Computed values

We ran r²SCAN+rVV10 on a surface Ir atom (bonded to 9 Ir, and to N and Hf of the adsorbate; 0.2 Å above the adsorbate-free surface's top heavy atom; one of 2 alike) beside the adsorbed product of the step Hf(NMe2)4 → Hf(NMe2)3* + NMe2* on clean Ir(111) (coverage 0.98 per nm²) (remark: the product may have lower forms) and found that its minimum bond distance r_min(Ir–Ir) is 2.67 Å, its max. Ir-Ir bond distance is 2.87 Å, its surface–adsorbate Ir–N bond length is 2.24 Å and its surface–adsorbate Ir–Hf bond length is 2.84 Å.